{"formula": "PbLaScO4", "sg": "I4mm, #107", "case": "+3% uniaxial strain along [001]", "xc": "DFT (PBEsol)", "volume per atom [A^3/atom]": 14.6}
{"formula": "RbW2O6", "sg": "Fd-3m", "case": "+1.6% biaxial strain in the (001) plane", "xc": "revPBE", "calculated band gap [eV]": 0.00}